crystal; system; theory; remark; net per-cycle Ru growth at 200 °C [atoms/nm²]
thermal Ru ALD on Ru(0001) (RuCl4/purge/AlH3(N(CH3)3)/purge); doses: 10 Pa for 2 s then 100 Pa for 10 s, with 5 s purges; a mean-field microkinetic model on rev-vdW-DF2 (worse than guessing on published processes); "this model missed its lab check; saturation is unsure, as dense layers rebuild the surface; by-products leave only because the model's crowding weakens their binding; the cycles deposit an excess of the co-reactant's metal, off the film's composition, with solid RuAl favoured; the co-reactant alone keeps depositing its own metal; the outcome rests on a by-product's vapour pressure, which is very unsure; the cycles swing, perhaps falsely, and their mean is taken"; 2.2